Calculated properties

Compound; Space group; Functional; Average DOS within approximately ±0.2 eV of the Fermi level [states/eV per atom]; ⟨vF⟩ [10⁵ m/s]; Spin polarization near EF [%]; Maximum local spin moment [Bohr magnetons]
cubic MnCo; Pm-3m; PBEsol; 0.980; 2.746; 82.24; 2.630